Simulation summary

Crystal; System; Functional; Remark; Result
ligand-release step Mo((CH3)3CN)2(N(CH3)2)2_ads → Mo((CH3)3CN)(N(CH3)2)2_ads + (CH3)3CN_ads on Si-precovered Mo(321) (5.4 Si per nm²); 1.67 nm² cell; rev-vdW-DF2; this method missed its lab check on clean surfaces' barriers; "activation barrier from the adsorbed reactant 0.79 eV; energy of the transition state relative to the gas-phase reactant -2.10 eV"
N2H4(a) → 2 NH2(a) over Ir(100); -; RPBE//rev-vdW-DF2; -; "activation barrier from the adsorbed reactant 0.23 eV; energy of the transition state relative to the gas-phase reactant -0.81 eV"
decomposition of adsorbed CHCHCCHCHCO to adsorbed CHCHCCHCH and adsorbed CO on the Rh(100) surface; -; optB88-vdW//rev-vdW-DF2; the same calculation in rev-vdW-DF2 missed its lab check; activation barrier from the adsorbed reactant 0.53 eV